DFT results

r²SCAN ΔSCF on r²SCAN+rVV10 geometries predicts that a surface Zr atom (bonded to 6 O, and to C and F of the adsorbate; 1.3 Å below the adsorbate-free surface's top heavy atom) beside intact adsorbed hexafluorobutadiene on clean monoclinic ZrO2(-111) slab (adsorbed at an areal density of 0.75/nm²) (remark: its lab check passed, but had no case like this; at best metastable, as a reacted form is lower; less sure for a transition metal in a compound) has a XPS chemical shift of Zr 3d5/2 from the substrate component of -0.29 eV, a Zr 3d5/2 initial-state shift vs. the substrate line of -0.23 eV and a Zr 3d5/2 final-state shift vs. the substrate line of -0.06 eV.
transition-state theory on r²SCAN+rVV10 gives the reaction Nb-O + NH3 → Nb-NH2 + H-O of one molecule with one Nb-O bond in glassy Nb2O5 (for one representative 2.01 Å Nb–O bond, attacked Nb coordinated by 5 O, leaving O by 3 Nb, at 105° and 124° to the breaking bond) (remark: not checked against measurements; a learned potential made the glass; other bonds change too; may be several orders of magnitude too high; the search is unsure in glasses with a metal; includes the molecule's move from another atom, where it may react more easily; rough, as the saddle's unstable mode wasn't resolved; no tunnelling or back reaction) an intrinsic rate constant at 25 °C with the molecule in place at the bond (log10 of the value in s⁻¹) of -16.7.
rev-vdW-DF2 on r²SCAN+rVV10 geometries predicts that one HF molecule in glassy GeO2 (remark: not checked against measurements; a learned potential made the glass) has a solution energy at the most stable site (relative to the free gas, negative if bound, median of 5 cells) of -0.53 eV.
DD-PBE0 on HSE06 geometries gives Te on Si's site next to Te on Si's site in diamond cubic Si (Fd-3m) (charge +1, spin 1/2, about C3v symmetry, nucleus: Si with 4 Si at 2.36 Å, 4.48 Å from the atom with the most spin, mean of 3 alike) (remark: probably depends on the cell's size; the isotropic part lacks core polarization) an isotropic hyperfine constant a(²⁹Si) of -19.2 MHz and a ²⁹Si anisotropic HFCC A_aniso (A∥ = A_iso + 2A_aniso) of 0.10 MHz.
r²SCAN+rVV10 gives the band of the Si-O stretch of O bonded to Hf and Si (one mode per cell) at the reacting site before the step O-H* + O-Hf(OH)3* → (O)2Hf(OH)2* + H2O (earlier: HfCl4 binds at O-H and loses Cl as HCl, then H2O replaces the grafted group's Cl with OH, releasing HCl (three times)) on OH-terminated amorphous SiO2 (4.1 OH nm⁻²) (in-plane cell area of 1.5 nm²) (remark: such values missed their lab check in r2SCAN+rVV10; one small patch, and a learned potential made the glass) a band position (harmonic approximation) of 1106 cm^-1 and a harmonic frequency of the deuterated isotopologue (D replacing H) of 1109 cm^-1.
BEEF-vdW on rescaled rev-vdW-DF2 geometries gives subsurface interstitial F under the stepped Ir(211) surface (the most weakly bound atom of an adsorbed layer of 5.5 F atoms/nm² (4 per cell), with the others left on the surface, most stable site up to 2.15 Å deep) (remark: the same calculation in rev-vdW-DF2 missed its lab check on pure metals; a host atom moved far off its site; metastable, as a structure with a displaced host atom lies lower) a ΔE vs. F(ads) of 4.66 eV.
rev-vdW-DF2 gives a bilayer of GaSe-type Ga2SSe (S-Ga-Ga-Se from the bottom) on GaS in AbbA BaaB stacking (bottom-up stacking notation, uppercase anions, strained into a commensurate 1×1 cell) (remark: not checked against measurements) a valence band edge Ev relative to the vacuum above the top surface of -5.854 eV and a CBM vs. vacuum (top surface) of -3.994 eV.
HSE06 (partly with r²SCAN force constants) + T-matrix and Boltzmann transport predicts that N on O's site in monoclinic HfO2 (P21/c) (threefold O site, charge +4, 1 unpaired electron, N relaxed off the site, like an interstitial beside a vacancy, no free-carrier scattering, 1e20 defects/cm³, averaged over directions) (remark: the same calculation in r2SCAN missed its lab check on dopants that give free carriers; the defect's scattering is probably a little low; leaves out scattering by the defect's spin or reorientation; the host's anharmonic force constants fit less well than usual) has a phonon thermal conductivity at 300 K with mean free paths limited to 20 nm by boundary scattering of 4.22 W/m·K, a phonon thermal conductivity at 300 K with mean free paths limited to 100 nm by boundary scattering of 6.10 W/m·K and a phonon thermal conductivity at 300 K with mean free paths limited to 1000 nm by boundary scattering of 8.36 W/m·K.
DFT (r2SCAN) gives Rh_i in amorphous TeO2 (defect charge +3, energetically preferred site of each cell, arithmetic mean over cells) (remark: a learned potential made the glass) a q_Bader(Rh) of 1.35 e and a total spin magnetic moment of 0.0 Bohr magnetons.
ωB97M-V/SMD//B3LYP-D4 with no outer waters gives the aqueous conversion of [Cr(NH3)(H2O)5]²⁺ (octahedral, quintet) to [Cr(NH3)(H2O)4]²⁺ (square pyramidal, quintet) (stoichiometry completed with H₂O(l)) (remark: not checked against measurements) a standard ΔG at 25 °C of 2.8 kJ mol⁻¹.
LAK on r²SCAN geometries gives an O atom (bonded to 1 In, 1 Ga and 1 Zn; 2.58 Å from the defect) at an O vacancy holding one H (charge -1; as H on metal; the missing O was bonded to 1 In, 2 Ga and 1 Zn; nearest metals Zn at 1.6 Å, Ga at 2.0 Å, Ga at 2.1 Å, In at 2.5 Å and Ga at 2.9 Å) in amorphous In-Ga-Zn oxide (In:Ga:Zn = 2:3:1) (remark: such values missed their lab check; a learned potential made the glass; it may ionize in a larger cell; metals trap two of the electrons, and in HSE06 such forms are almost never as stable as charge +1) a nuclear quadrupole coupling constant C_Q of ¹⁷O of 5.35 MHz.
r²SCAN ΔSCF gives Zn-site Ag adjacent to O-site F (AgZn–FO) in wurtzite zinc oxide (P6_3mc) (charge 0, atom: F with 3 Zn at 2.07 to 2.09 Å and 1 Ag at 2.55 Å, part of the defect) (remark: such values missed their lab check, which had only other elements) a F 1s binding energy minus that of fluorine substituting for oxygen in charge state +1 of -0.64 eV, an initial-state term of ΔEB(F 1s) (reference: F on the O site, defect charge +1) of -0.69 eV and a final-state relaxation contribution to the F 1s BE shift (reference: F on the O sublattice at charge +1) of 0.05 eV.